Computed values

Compound; Symmetry; System; observed; Method; Remark; Result
Gd3GaO6; Cmc2_1; -; Gd0.3Ga0.1O0.6 (alloy): static permittivity = 20.8 (film, stack on GaAs including 1 nm Ga2O3 template layer, quasi-static C-V); r2SCAN, with HSE06's ε∞; -; total (electronic + ionic) dielectric constant 14.5
Cd3Zr2O7; Cmc2_1; -; -; the Bethe-Salpeter equation (on r2SCAN's bands); -; "S1 exciton binding energy (BSE) 0.216 eV; exciton singlet–triplet splitting 20.1 meV; E(first non-dark singlet) − E(S1) 109 meV; energy separation from S1 to the first bright excitonic state 139 meV"
Nb3C2; R-3m; -; -; r2SCAN+rVV10; -; cell volume per atom 12.9 Å^3/atom
Ag2CdSiTe2Se2; C2; -; -; HSE06 hybrid DFT; -; computed band gap 1.33 eV
M-type GdTaO4; -; -; -; r2SCAN meta-GGA; -; "MFP below which phonons contribute 50% of κ_lat at 300 K (r²SCAN, BTE) 25.3 nm; four-phonon (4ph) share of scattering among the phonons responsible for heat transport at 300 K from the Peierls–Boltzmann equation in r2SCAN 5.4 %"
ZnSnBiSb; R3m; -; -; r2SCAN+rVV10; -; incompressibility 45 GPa
Ru; -; -; -; r2SCAN meta-GGA; -; "ρ(300 K) for 8 nm × 8 nm wire (r2SCAN, SOC-corrected where applicable) 8.7 μΩ cm; r2SCAN Drude scattering time τ of electrons at 300 K, including any SOC correction 9.4 fs; phonon-limited resistivity at 77 K from the Ziman formula (r2SCAN, including any spin-orbit correction) 0.67 μΩ cm; r²SCAN intraband plasma frequency with spin-orbit coupling correction, if any 9.00 eV; phonon-limited (1/ρ)(dρ/dT) at T = 300 K 0.383 % per K; ratio of worst-direction to best-direction resistivity in r2SCAN, after any SOC correction 1.31"
GdCo3Ga2; P6/mmm; -; -; r2SCAN meta-GGA; -; E_form -0.29 eV atom⁻¹
Ti9GeO20; C2/m; (010) face; -; r2SCAN meta-GGA; -; specific surface energy 0.64 J m-2
CrB-type VB; Cmcm; -; formation enthalpy = -138.49 kJ/mol (298 K); GGA-PBEsol; -; E_form -0.91 eV atom⁻¹
LuAlO3 perovskite; -; -; -; r2SCAN with independent particles and HSE06's gap, where absorption reaches 1 per μm; -; photon energy at α = 1 × 10⁴ cm⁻¹ 7.78 eV
Mg5(AsO4)3F; P6_3/m; -; -; r2SCAN meta-GGA; -; total magnetic moment per atom 0.00 μB per atom
Zn4Sn2O7(O3); Imm2; (110) face; -; r2SCAN meta-GGA; -; specific surface energy 0.78 J m-2
SbTe3; P4/mmm; -; -; r2SCAN+rVV10; -; incompressibility 58 GPa
FeCo5Ga4; P4/mmm; -; -; r2SCAN meta-GGA; -; "intermediate principal plasma energy normalized to the largest 1; fraction of incident solar radiation absorbed by a flat surface 46 %; luminous transmittance in daylight (200 nm film) 0.00 %; −ε′/ε″ (555 nm) 0.00; reflectance at 555 nm 52 %; ΔR between polarizations at 555 nm 0 points"
Bi2CuFeO6; R3; -; -; r2SCAN+U; without LO-TO splitting; highest Γ-point phonon frequency 598 cm^-1
Sc8CoCu2; C2/m; -; -; r2SCAN meta-GGA; -; "shear modulus G 37 GPa; tensile modulus 95 GPa"
LaZnPO; P4/nmm; -; -; r2SCAN meta-GGA; -; "phononic thermal conductivity κph parallel to the crystallographic a axis at 300 K from the BTE at the r2SCAN level 10.06 W/m-K; κph(300 K) parallel to b from the Peierls–Boltzmann equation at the r²SCAN level 10.06 W/m-K; lattice thermal conductivity κL in the c direction at 300 K from the phonon BTE with the r2SCAN functional 3.73 W/m-K; MFP below which phonons contribute 50% of κ_lat at 300 K (r²SCAN, BTE) 30.5 nm; κL (avg., isotopically pure, 300 K, r2SCAN-BTE) 8.06 W/m-K; four-phonon (4ph) share of scattering among the phonons responsible for heat transport at 300 K from the Peierls–Boltzmann equation in r2SCAN 6.8 %"
AcMgPb; I4/mmm; -; -; r2SCAN, with independent particles; -; "film extinction coefficient at 365 nm 3.18; refractive index n of the film at 365 nm 2.47"
Th2BI2; R-3m; -; -; r2SCAN+rVV10; -; "shear modulus G 21 GPa; tensile modulus 52 GPa"
HfReSi; P-62m; -; -; Eliashberg theory (on r2SCAN's linear response, with PBEsol's spin-orbit correction); -; "linear specific heat coefficient γel (r2SCAN, incl. any SOC correction) 2.28 mJ/(mol K²); superconducting transition temperature from anisotropic Eliashberg theory in r2SCAN, including any correction for spin-orbit coupling 0.0 K; EPC constant λ (r2SCAN, SOC-corrected where applicable) 0.24; r2SCAN-based isotropic Migdal–Eliashberg critical temperature corrected for spin-orbit interaction where applicable 0.0 K; λep⟨(ħω)²⟩ 167 meV²; Allen-Dynes logarithmic average frequency ωln (r2SCAN, any SOC correction included) 20.7 meV"
Sc3N2; R-3m; (01-15) face; -; r2SCAN meta-GGA; -; electron work function 2.78 eV
Y2NS; R-3m; temperature: 300, mass of: S, mass: 89.0; -; Boltzmann equation in the hybrid HSE06, with S's mass set to 89; "without scattering by electrons; metallic, and in good metals electrons carry most of the heat; the lattice part leaves out scattering by electrons, so may be too high"; "average κL at 300 K (HSE06 BTE, one element's mass modified) 17.88 W/m-K; phonon thermal conductivity κph in the best heat-conducting direction at 300 K from HSE06 Boltzmann transport, with the mass of one atomic species altered 22.29 W/m-K; lattice thermal conductivity along the least conductive direction at 300 K (BTE, HSE06, atomic mass of one element changed) 15.68 W/m-K; ratio of maximum to minimum directional lattice thermal conductivity at 300 K from the Boltzmann transport equation with HSE06 and a modified atomic mass for one element 1.42; isotopically pure κ_lat at 300 K (orientational average, phonon BTE, HSE06, mass substitution on one element) 18.17 W/m-K; a-axis lattice thermal conductivity at 300 K (BTE, HSE06, atomic mass of one element modified) 15.68 W/m-K"
ternary skutterudite Ge3Ir2S3; R-3; (10-14) face; -; r2SCAN+rVV10; -; specific surface energy 1.56 J m-2